Calculated properties

Compound & Space group & Functional & Mixing energy relative to TiMnCoGe and TiMnCoSn in the F$\bar{4}$3m structure [meV per atom] \\
\hline
Co4 Ge1 Mn4 Sn3 Ti4 & No. 215 & HSE06 & 14.47 \\